Crystal & Space group & Case & Theory & Remark & Work function [eV] \\
\hline
Nb2FeGa3 & P63/mmc & (10-10) surface, 8.7 Å film & r²SCAN & doubtful & 4.12 \\
PdAu2Cu2Zn2 & C2/m, No. 12 & (001) surface plane, film thickness 6.3 Å & r²SCAN+SOC & - & 4.74 \\
RuInO4 & - & (001)-oriented slab, around 8 Å in thickness, indices relative to the ordered structure's axes, outermost O exchanged for S & PBEsol & - & 5.75 \\
Sc2InN & P63/mmc, No. 194 & (10-10) surface plane, film thickness 8.4 Å & HSE06 & - & 3.48 \\
Ca2Bi3 & C2/m, No. 12 & (110) surface plane, film thickness 12.0 Å & HSE06 & - & 3.84 \\
Ta4WMo5 & P4/mmm, No. 123 & (110) surface plane, film thickness 9.0 Å & r²SCAN & - & 4.59 \\
Ni2HfSi & Pmma, No. 51 & (001) surface plane, film thickness 6.0 Å & PBEsol & - & 4.24 \\
Ba3Ag2Sn2 & C2/m, No. 12 & (010) surface plane, film thickness 12.4 Å & PBEsol & - & 2.76 \\
AuCu2Sn4 & R-3m & (10-11) surface, 11.2 Å film & HSEsol & - & 4.32 \\
Ca2Pd6Sb & C2/m, No. 12 & (110) surface plane, film thickness 9.7 Å & v2-sregTM & - & 3.40 \\
Ag2CuAl2 & R3m, No. 160 & (11-20) surface plane, film thickness 8.6 Å & r²SCAN & - & 4.13 \\
Rh8Sn & I4/mmm, No. 139 & (100) surface plane, film thickness 8.1 Å & PBEsol & - & 4.53 \\